With PBE, we obtain for AlSc2N3 [P-3m1] an elastic Debye temperature of 882.2 K.
With r2SCAN, we obtain for a sheet of TaWSe4 a density of states within about 0.2 eV of the Fermi level of 0.478 states/eV per atom.
Calculations on orthorhombic IrRh [Pmmm, No. 47] with r2SCAN yield a lattice constant a of 2.707 Å, a lattice constant b of 3.831 Å, a lattice constant c of 8.116 Å, a density of 17.47 g/cm³, a mean distance to the nearest neighbour of 2.699 Å and a shortest distance from Rh to its first shell of neighbours of 2.696 Å.
Calculations on a sheet of MoS2 (-1% uniaxial strain along a shortest lattice vector) with PBE yield an energy relative to the unstrained cell of 1.179 meV/atom and a uniaxial stress, positive in tension of -1.295 N/m.